First-principles data

A (110) slab of Zr₃Zn₃C (space group Fd3̄m) was studied in r2SCAN meta-GGA, where its surface formation energy equals 2.00 J/m².
Within r2SCAN meta-GGA, a (201̄) slab of SrMg₂Ga₂N₄ (space group Cm) (remark: may be polar) is found to have a surface formation energy of 1.49 J/m².
The (010) surface of Ca2ScGaO5 (space group Ima2) was studied in r2SCAN meta-GGA, where its surface formation energy equals 1.18 J/m².
A (010) slab of titanium nitrate (space group P2₁/c) was studied in r2SCAN+rVV10, where its surface formation energy equals 0.12 J/m².
A (201) slab of BiRhTe (space group P2₁3) was studied in r2SCAN meta-GGA, where its surface formation energy equals 0.94 J/m².
Within r2SCAN meta-GGA, a (104) slab of Mg₄CdTl₃ (space group P4/mmm) is found to have a surface formation energy of 0.45 J/m².
Within r2SCAN+rVV10, a (001) slab of La₂ZnSnBi₃ (space group P4̄m2) is found to have a surface formation energy of 0.80 J/m².
A (11̄0) slab of BGGS (space group P1) was studied in r2SCAN meta-GGA, where its surface formation energy equals 0.51 J/m².
Within r2SCAN meta-GGA, a (111) slab of full-Heusler Ni₂TiIn (treated as non-magnetic) is found to have a surface formation energy of 1.97 J/m².
Within r2SCAN meta-GGA, a (110) slab of ordered Mg₀.₅Hg₀.₅S (space group I4̄2d) is found to have a surface formation energy of 0.45 J/m².
A (210) slab of HfZr₂Ge₂ (space group P4/mbm) was studied in r2SCAN+rVV10, where its surface formation energy equals 2.29 J/m².
Within r2SCAN meta-GGA, the (10-11) surface of Ti3V2Si3 (space group P63/mcm) is found to have a surface formation energy of 2.53 J/m².